Formula; Symmetry; Method; Enthalpy of formation [eV atom⁻¹]
Ca7Bi3N2; I4/mmm; r²SCAN+rVV10; -1.17
Y3ScZn4; R-3m; r2SCAN meta-GGA; -0.38
CsMo4O4(P3O10)(P2O7)2; P-1; r²SCAN+U; -2.32
LiAg2PuO4 (lithium silver plutonium oxide); P2/m; r2SCAN meta-GGA; -1.82
intermetallic Ca16Mg12Pd; Cm; r2SCAN meta-GGA; -0.07
La2MnC2 (lanthanum manganese carbide); C2/m; r2SCAN meta-GGA; -0.18
Hf2CuSi4 (hafnium copper silicide); Cmcm; r2SCAN meta-GGA; -0.52
HfFe2P2 (hafnium iron phosphide); I4/mmm; r2SCAN meta-GGA; -0.72
Ca3Pb(CO3)4; R32; r2SCAN meta-GGA; -2.19
intermetallic ScMg2Ag6; C2/c; r2SCAN meta-GGA; -0.14
CuGe2As3; Cc; r2SCAN meta-GGA; -0.06
SrMn2Cl6; P-31m; r²SCAN+U+rVV10; -2.02